{"compound": "hexagonal perovskite NiRbCl₃", "system": "-3% biaxial strain in the (0001) plane, other dimensions held", "method": "DFT (PBEsol)", "magnetic moment [μ_B/atom]": 0.40}
{"compound": "NiCoFe₂B₂", "space_group": "Fmm2, no. 42", "system": "+0.75% biaxial strain in the (001) plane", "method": "RPBE", "magnetic moment [μ_B/atom]": 0.74}